Calculated properties

crystal; system; functional; remark; result
adsorbate-free Si(001)-(2x1); band of the Si-H stretch of SiH bonded to three Si (one mode per cell) at the reacting site after the step SiH3Cl(g) → SiH2Cl* + H* (at neighbouring atoms of two dimers in one row (bare Si and bare Ge)), 2.4 nm² per periodic cell; r2SCAN+rVV10; "not checked against measurements; the product may have lower forms"; IIR per cell (E ⊥ surface) 12 km/mol
amorphous Si₃N₄ with 4.3 NH₂/nm² and 4.3 NH/nm²; band of the scissor of NH2 bonded to Si (4 modes per cell) at the reacting site before the step N-H* + HfCl4 → N-HfCl3* + HCl, 1.2 nm² per periodic cell; GGA-PBEsol; "not checked against measurements; one small patch, and a learned potential made the glass; rough, from few k-points"; IR band intensity per simulation cell (sum over both field directions parallel to the surface) 95 km/mol
hydroxylated α-cristobalite SiO₂(101) (single silanols, 4.9 OH/nm²); band of the O-H stretch of OH bonded to Hf and Si (one mode per cell) at the reacting site before the step O-Hf(OMe)3* + H2O → O-Hf(OH)(OMe)2* + MeOH (earlier: Hf(OMe)4 monomer binds at O-H and loses OMe as MeOH), 1.6 nm² per periodic cell; GGA-PBEsol; "not checked against measurements; rough, from few k-points"; IR band intensity per simulation cell (sum over both field directions parallel to the surface) 220 km/mol
bare (110)-oriented Mo; band of the antisymmetric C-H stretch of CH3 bonded to Al (2 modes per cell) at the reacting site after the step AlMe2(OiPr) → AlMe(OiPr)* + Me*, 1.1 nm² per periodic cell; rev-vdW-DF2; "not checked against measurements; the product may have lower forms"; IIR per cell (E ⊥ surface) 2.2 km/mol
amorphous InGaZnO4 with 6.9 OH per nm²; band of the O-H stretch of OH bonded to two Zn (one mode per cell) at the reacting site before the step O-H* + MoO2Cl2 → O-MoO2Cl* + HCl, 1.2 nm² cell; rev-vdW-DF2; "not checked against measurements; one small patch, and a learned potential made the glass"; IIR per cell (E ⊥ surface) 18 km/mol
hydroxylated monoclinic HfO2(-111), with 2.3 terminal OH and 2.3 bridging OH per nm²; "band of the C-H stretch of CH2 bonded to C and Ga (the lower in wavenumber of 2 such; one mode per cell) at the reacting site after the step O-H* + GaEt3 → O-GaEt2* + C2H6, 1.3 nm² cell"; r2SCAN+rVV10; "not checked against measurements; the product may have lower forms"; IIR per cell (E ⊥ surface) 12 km/mol